LAK on r2SCAN geometries gives an H atom (neighbours Ga at 1.56 Å (which has 3 O); nearest O at 2.45 and 2.49 Å) at an O vacancy holding two H (charge +1; as one H on metal and a hydroxyl; the missing O was bonded to 1 In and 2 Ga; nearest metals Ga at 2.0 Å, Ga at 2.2 Å, In at 2.3 Å, Zn at 2.9 Å and Zn at 3.0 Å) in InGaZnO4 in the amorphous state (remark: a learned potential made the glass; it may ionize in a larger cell; this form is never the stable one in HSE06) a s contribution to the local spin moment in the PAW sphere of 0.007 electrons. HSE06//r2SCAN+rVV10 gives the reaction NH2(surface) + HBr(g) → Br(surface) + NH3(g) on restructured a-Si3N4 with NH2 and NH groups after substituting Br for 3.4 NH2 groups per nm² (1.16 nm^2 surface supercell) (remark: not checked against measurements; a rebuilt layer, which a real surface needn't reach; its edge-sharing tetrahedra may be unusually reactive; one patch of a glass that a learned potential made) an avg. reaction energy, zero to current coverage of -0.27 eV and an average ΔE of reaction over the coverage range from 2.6 per nm² to the present coverage of -0.12 eV. r2SCAN+rVV10 gives the reaction Si-C + HF → Si-F + H-C of one molecule with one Si-C bond in a-SiC:H with 42 at.% H (modeled as Si40C44H60) (one representative site: d(Si–C) = 1.89 Å, attacked Si neighbors 4 C, leaving C neighbors 2 H + 2 Si, ∠Si–C–X = 105°, 107°, 115° from this bond) (remark: barely checked against measurements; the glass is a bond-switching model; probably about 0.2 eV too low, to judge by coupled cluster on molecules; the highest of 2 saddles; a higher saddle may lie on the way) a ΔE‡ (relative to the separated gas molecule and glass) of 1.87 eV and an activation barrier ΔE‡ referenced to the molecule's most stable precursor state at the bond of 2.21 eV. CCSD(T)//ωB97X-D3(BJ) gives the gas-phase dissociative ionization e⁻ + TaCl3I → TaCl2I + Cl⁺ + 2 e⁻ (remark: not checked against measurements; a ground state's spin is unsure) a thermodynamic threshold (T = 0 K) of 17.29 eV. PBE0-D3(BJ)//ωB97X-D3(BJ) gives the gas-phase dissociative ionization e⁻ + SnH3(tBu) → SnH2(tBu)⁺ + H + 2 e⁻ (remark: not checked against measurements) a thermodynamic threshold (T = 0 K) of 9.90 eV. scalar-relativistic r2SCAN predicts that an isolated pair of neutral Zn and In atoms (lowest electronic state found) has an energy of the highest occupied orbital at an internuclear distance of 2.2 Å of -3.79 eV, an energy of the highest occupied orbital at an internuclear distance of 2.4 Å of -3.61 eV and an energy of the highest occupied orbital at an internuclear distance of 2.6 Å of -3.47 eV. PBEsol on HSE06 geometries predicts that the Si_Hf defect in HfSiO4 in I41/amd (charge +1, spin 1/2, about C1 symmetry, nucleus: O with 1 Si at 1.63 Å and 2 Hf at 2.13 to 2.24 Å, 2.65 Å from the atom with the most spin) (remark: a lower, rearranged state exists) has an isotropic part of the ¹⁷O hyperfine tensor of -2.58 MHz, an anisotropic ¹⁷O hyperfine coupling constant b (A∥ = a + 2b) of -6.67 MHz, a ¹⁷O NQCC of -2.44 MHz and a spin density integrated over the atom's Voronoi cell of 0.041 electrons. PBE0-D3(BJ) gives gaseous ScCl3 a Sc-Cl bond length (central atom to ligand) of 2.269 Å, an IAO charge on the central Sc of 1.32 e and a QTAIM charge on the central Sc of 2.01 e. r2SCAN-D4//ωB97X-D3(BJ) predicts that dissociative ionization of gaseous Mo(OH)4 to Mo(OH)3⁺ + OH + 2e⁻ by electron impact (remark: not checked against measurements; a ground state's spin is unsure) has a thermodynamic threshold (T = 0 K) of 11.04 eV. LAK on r2SCAN geometries gives an O atom (bonded to 1 In and 3 Zn; 2.73 Å from the defect) at interstitial H (charge -1; as H on metal; nearest metals Zn at 1.6 Å, In at 2.1 Å, Zn at 2.6 Å, Zn at 3.2 Å and Zn at 3.2 Å) in amorphous In-Zn-O with In:Zn = 1:5 (remark: such values missed their lab check; a learned potential made the glass; usually not the lowest form at this charge) a C_Q(¹⁷O) of 1.90 MHz. HSE06 ΔSCF gives an O atom (bonded to 2 Si at 1.66 to 1.68 Å and 1 Hf at 2.74 Å; 0.8 Å into the amorphous SiO2 from the SiO2/HfO2 interface nearest the channel's lower face) in a stack of Al-incorporated HfO2/SiO2 on Si(001) (remark: atoms' shifts narrowly missed their lab check; one small model of the interface) an O 1s core-level shift (CLS) from the average BE inside the amorphous SiO2 covering the channel's upper face of 0.88 eV. harmonic transition-state theory on r2SCAN+rVV10//rev-vdW-DF2 predicts that the step with initial state cyclo[C(CH2CH3)(O)CHCHCHCH]* and final state CH3CH2C(O)CHCHCHCH* on Rh (111) (remark: the same calculation in rev-vdW-DF2 missed its lab check on barriers; the slab's lower magnetic state isn't used) has a log10 k_fwd (s⁻¹) at 200 °C of 7.1, a log10 k_fwd (s⁻¹) at 300 °C of 8.2, a log10 k_fwd (s⁻¹) at 400 °C of 9.0 and a lg(k_rev/s⁻¹) at 300 °C of 2.4. HSE06 gives O vacancy near the amorphous HfO2/amorphous In3GaZn2O8 interface (d = 2.0 Å from interface 1 into a-HfO2, first shell 2 Hf / 1 Zn) (remark: one site in one model; one charge is only metastable; not converged with the cell's size; a lower structure may be missing; this method missed its lab check; includes rebonding) a mass-weighted distortion ΔQ (+2/0) of 14.0 amu^½ Å. RPBE//rev-vdW-DF2 predicts that the reaction cyclo[C(CHCH3)CHCHCHCH]* → cyclo[C(CHCH2)CHCHCHCH]* + H* on Ru(0001) has an E_a from the adsorbed reactant of 0.69 eV and an E_a,app (from the gas-phase reactant) of -1.05 eV. ωB97X-D3(BJ) predicts that gaseous RhCp(NMe3) (name: (cyclopentadienyl)(trimethylamine)rhodium) has a zero point energy (ZPE) of 5.638 eV. HSE06 predicts that the S_O defect in baddeleyite (ZrO2) (O site in a shell of 3 Zr, mean radius 2.09 Å, charge states +5 and +4 with net moments of 1 μB and 0 μB respectively, the +4 state being metastable) (remark: it has rearranged away from the named sites; one charge is never the lowest (negative U); an unsure charge correction; the host also self-traps holes; such barriers missed their lab check, and real ones can be far lower) has a classical hole capture barrier at charge +4 from the configuration coordinate diagram of 0.07 eV and a Marcus barrier for valence-band hole capture by the +4 charge state of 0.08 eV.